First-principles data

Q: What does r2SCAN+rVV10 give for CaCuC (C2/m) (without spin polarization)?
A: The formation enthalpy is -0.04 eV/atom.

Q: What does DFT (r2SCAN) give for Be2Si (Fm-3m)?
A: The volume per atom is 12.3 Å³/atom.